La2MgCrO6 (P-1), interstitial He by r²SCAN (remark: in a cell of 20 atoms) => binding energy E_b of one inserted He atom -1.99 eV, relaxation volume Ω_rel of an interstitial helium atom 6.6 Å^3
orthorhombic AlZr4C2 (Cmcm, no. 63), He_i by r²SCAN => binding energy E_b of one inserted He atom -2.12 eV, relaxation volume Ω_rel of an interstitial helium atom 2.2 Å^3, change in total magnetic moment of the cell on adding one He atom 0.00 μ_B
tetragonal Fe2Sr2OSe2F2 (I4/mmm, no. 139), He_i by r²SCAN => binding energy E_b of one inserted He atom -1.15 eV, relaxation volume Ω_rel of an interstitial helium atom 8.8 Å^3, change in total magnetic moment of the cell on adding one He atom 0.00 μ_B
orthorhombic Ru2Si3, He_i by r²SCAN => binding energy E_b of one inserted He atom -3.08 eV, relaxation volume Ω_rel of an interstitial helium atom 5.8 Å^3, change in total magnetic moment of the cell on adding one He atom 0.00 μ_B
rhombohedral Au12Pd5Ba2 (R-3m, no. 166), He_i by r²SCAN => binding energy E_b of one inserted He atom -0.94 eV, relaxation volume Ω_rel of an interstitial helium atom 5.1 Å^3, change in total magnetic moment of the cell on adding one He atom 0.00 μ_B
orthorhombic Zr6ZnN4 (Cmcm, no. 63), He_i by r²SCAN => binding energy E_b of one inserted He atom -2.86 eV, relaxation volume Ω_rel of an interstitial helium atom 4.3 Å^3, change in total magnetic moment of the cell on adding one He atom 0.00 μ_B
orthorhombic NiZrSi (Pnma, no. 62), He_i by r²SCAN => binding energy E_b of one inserted He atom -3.17 eV, relaxation volume Ω_rel of an interstitial helium atom 5.5 Å^3, change in total magnetic moment of the cell on adding one He atom 0.00 μ_B
orthorhombic Rh3ZrGe2 (Pmc21, no. 26), He_i by r²SCAN => binding energy E_b of one inserted He atom -2.96 eV, relaxation volume Ω_rel of an interstitial helium atom 8.3 Å^3, change in total magnetic moment of the cell on adding one He atom 0.00 μ_B